DFT results

GGA-PBEsol run on trigonal BaSi2 (P-3m1, trigonal) finished: logarithmically averaged phonon energy ħω_log = 19.9 meV, London magnetic penetration depth of the defect-free crystal = 58 nm, ξ0 (clean limit) = 1797 nm, twice the first moment of the Eliashberg function α²F(ω) = 263 meV²
r2SCAN+rVV10 run on Ir3Ge2Te (P21/c, monoclinic) finished: V/N = 17 Å^3/atom
the Boltzmann equation for a metal (r2SCAN, scaled by Ziman's formula, with PBEsol's spin-orbit correction) run on KBaCu2Sb2 (P-3m1, trigonal), spin-orbit: if heavy finished: r2SCAN Ziman electron-phonon resistivity at 77 K, SOC-corrected where applicable = 3.90 μΩ cm
r²SCAN run on VTc6Ge (P-6m2, hexagonal) (remark: the magnetic order is undecided) finished: net magnetization = 0.0 μ_B/atom
r²SCAN run on Mg2ZnN2 (Ibca, orthorhombic) finished: shear modulus G = 80 GPa, Young's modulus E = 200 GPa
r²SCAN run on ZnBe31O32 (P3m1) finished: net magnetization = 0.0 μ_B/atom
r2SCAN+rVV10 run on Rb3Li4Mg4H5F10 (Cmmm, orthorhombic) finished: V/N = 11 Å^3/atom
r²SCAN run on HfWRe2N6 (Amm2, orthorhombic) finished: bulk elastic modulus = 257 GPa
r²SCAN run on ZnSc9N10 (P4/m, tetragonal), (3 1 0) face finished: γ_surf = 1.3 J m⁻²
r²SCAN run on LuIrSi3 (I4mm) finished: formation enthalpy = -0.7 eV per atom
G0W0 from r2SCAN run on BeB2S4 (I-4, tetragonal) finished: hole complexity factor (G0W0) = 2.4, G₀W₀ quasiparticle hole mass in the direction of smallest mass = 0.79 m_e, hole mass mh at the G_0W_0 level (max. over directions) = 0.80 m_e, assured Fermi surface complexity factor for holes from G0W0 = 2.4, assured hole density-of-states effective mass (G0W0) = 1.41 m_e
G0W0 from r2SCAN run on Sr2GaGeO6 (Fm-3m, cubic) finished: reduction in band dispersion at EF by G₀W₀ corrections to r²SCAN = 8 %, occupied quasiparticle bandwidth from one-shot GW on r2SCAN = 10.29 eV, Z(EF) from r2SCAN-based G0W0 = 0.47
r2SCAN+rVV10 run on CsBaAsSe4 (Pnma), (100) surface finished: IP = 4.3 eV
r2SCAN+rVV10 run on LiGaS2 (I-42d, tetragonal) finished: crystallographic density Dx = 2.96 g cm⁻³, energy above the convex hull of competing phases = -97 meV per atom, cohesion energy = 3.88 eV per atom [experiment: LiGaS2 (Pna21): density 2.94 g/cm³ (calculated X-ray density)]
r²SCAN run on Sc3S4 (I4/mmm) finished: r2SCAN resistivity of a square wire of width 8 nm at 300 K, including any spin-orbit correction = 40.8 μΩ cm, r2SCAN Drude scattering time τ of electrons at 300 K, including any SOC correction = 14.3 fs, r2SCAN Ziman electron-phonon resistivity at 77 K, SOC-corrected where applicable = 2.27 μΩ cm, Drude plasma frequency calculated with r2SCAN = 3.62 eV, temperature coefficient of the phonon-limited resistivity at 300 K (r2SCAN, with any spin-orbit correction) = 0.400 % per K, ρ_max/ρ_min over directions (r2SCAN, SOC-corrected where applicable) = 1.25
r²SCAN run on Li6SnGe (P4/mmm, tetragonal) finished: net magnetization = 0.0 μ_B/atom
anisotropic Eliashberg theory in PBEsol run on Zr4Pd5Sb5 (I-4) finished: superconducting transition temperature from anisotropic Eliashberg theory = 0.0 K
Boltzmann equation in the hybrid HSE06 run on Cs2CoTeO6 (P-3m1, trigonal), temperature: 300 (remark: without scattering by spins) finished: orientation-averaged phonon thermal conductivity at 300 K calculated with the HSE06 hybrid functional = 4.58 W/(m K), lowest directional lattice thermal conductivity at 300 K from the Boltzmann transport equation with HSE06 = 0.87 W/(m K), ratio of κL along the most conductive direction to that along the least conductive at 300 K (Boltzmann transport, HSE06) = 13.77
a fit to the RPA's screening (on r2SCAN's bands) run on CsLiBe2I3BrCl2 (P1) finished: screening wavenumber = 1.19 Å⁻¹
r²SCAN run on Re8BC (P-6m2) finished: bulk elastic modulus = 392 GPa
r2SCAN+U run on CsBa2NiO4 (P4/mbm, tetragonal) finished: formation enthalpy = -1.9 eV per atom
r²SCAN run on Tl2Ta3NbO11 (C2/c, monoclinic) finished: formation enthalpy = -2.7 eV per atom
AMSET without the carriers' screening of phonons (r2SCAN's bands fitted to HSE06's, with spin-orbit coupling) run on SnGeTe2 (P21/m, monoclinic) finished: electron mobility at 300 K (AMSET) = 310 cm² V⁻¹ s⁻¹, AMSET power factor at 300 K and optimal electron doping = 19.3 μW/(cm K²), n-type Seebeck coefficient S (10¹⁹ cm⁻³, 300 K, AMSET) = -218 μV/K, maximum n-type thermoelectric figure of merit at 300 K for an assumed κL = 0.44, AMSET electron mobility along the second-best axis at 300 K = 55 cm² V⁻¹ s⁻¹, polar optical phonon scattering rate of electrons in the pure crystal at 300 K = 24.7 per ps
strained cells' stresses (r2SCAN) run on AgSe (Pa-3), temperature: 300, bands: hse06, carriers: holes, doping: 19 finished: P-wave modulus (AMSET input) = 58 GPa